DFT results

formula, symmetry, case, method, ⟨dNN⟩ [Å], slab thickness d between the centres of the outermost atoms [Å], shortest interatomic distance d_min [Å]
(001)-oriented rock-salt zirconium mononitride surface, -, slab thickness = 13.8 Å, DFT-PBE, 2.238, 11.57, 2.139
(11-20)-oriented trigonal GaAlNAs surface, "P3m1, #156", slab thickness = 5.3 Å, DFT-PBEsol, 2.004, 4.536, 1.810